DFT results

Compound  Symmetry  System  Theory  Result
Sr6CaZr(BO3)6  R-3  (11-20) surface, ending in O over half a plane of Sr and Sr, from the bulk band edges  hybrid DFT (HSE06)  EA -0.84 eV
stannite CuZn2GaS4  -  (1 0 1) facet, top layer a half-occupied layer of Cu, then S  DFT (r2SCAN)  displacement of surface copper atoms away from the middle of the slab -0.85 Å